DFT results

| crystal | space group | theory | result |
|---|---|---|---|
| monoclinic GaZrBr7 | Pc, no. 7 | r2SCAN+rVV10 | electron mass parallel to the b-axis 2.2 m₀; effective mass of electrons at an angle of 26° to [101] 9.2 m₀; effective mass of electrons at an angle of 17° to [10−1] 26 m₀ |
| La3IrAg | P-1 | r²SCAN | formation enthalpy -0.49 eV per atom |